Calculated properties

[MACE-MPA-0 (machine-learned potential)] In2GaAl2As5 (space group Cm): B_0 = 63 GPa
[r²SCAN+D3(BJ)] monoclinic Al1 Ga1 La2 O6 (space group C2/m, No. 12): B_0 = 198 GPa
[DFT (LDA)] tetragonal Al1 N2 Sc1 (space group P4/mmm, No. 123): B_0 = 239 GPa
[DFT (LDA)] Ca4TeSe3 (space group Pm-3m): B_0 = 53 GPa